Calculated properties

| Formula | System | Method | Remark | 0 K thermochemical threshold energy [eV] |
|---|---|---|---|---|
| gas-phase electron-impact dissociative ionization IrO₂Br + e⁻ → Br⁺ + IrO₂ + 2e⁻ | - | B2GP-PLYP-D3(BJ)//ωB97X-D3(BJ) | not checked against measurements | 14.81 |
| the gas-phase dissociative ionization e⁻ + BiF2 → BiF + F⁺ + 2 e⁻ | - | CCSD(T)//ωB97X-D3(BJ) | not checked against measurements | 21.11 |
| the gas-phase dissociative electron attachment e⁻ + CrF2 → CrF + F⁻ | - | r²SCAN-D4//ωB97X-D3(BJ) | not checked against measurements | 1.82 |
| gas-phase dissociative ionization e⁻ + Ge(OMe)3 → Ge(OMe)2 + OCH3⁺ (rearranged) + 2 e⁻ | - | ωB97M-V//ωB97X-D3(BJ) | not checked against measurements | 8.56 |
| gas-phase ion-pair formation e⁻ + AlCpH → AlH⁺ + Cp⁻ + e⁻ | - | B2GP-PLYP-D3(BJ)//ωB97X-D3(BJ) | not checked against measurements | 8.42 |
| gas-phase dissociative electron attachment e⁻ + Rh(iPr-amd)(CO) → Rh(iPr-amd)⁻ + CO | iPr-amd: N,N'-diisopropylacetamidinato | B2GP-PLYP-D3(BJ)//ωB97X-D3(BJ) | not checked against measurements; a ground state's spin is unsure | 2.32 |
| gas-phase dissociative ionization e⁻ + Me2SO2 → CH3SO2 + CH3⁺ + 2 e⁻ | parent molecule: dimethyl sulfone | CCSD(T)//ωB97X-D3(BJ) | not checked against measurements | 12.84 |
| gas-phase DEA channel Fe(CO)₄ + e⁻ → Fe(CO)₃⁻ + CO | - | CCSD(T)//ωB97X-D3(BJ) | not checked against measurements; a ground state's spin is unsure; spin-contaminated | -0.14 |